crystal & symmetry & method & minimum optical phonon frequency ω_min at the Γ point (imaginary modes negative) [cm^-1] \\
\hline
intermetallic AgCuNiSn & #40 & GGA-PBEsol & 61.58 \\
intermetallic Y₈Al & #139 & PET-OMAD-S (machine-learned potential) & 68.62 \\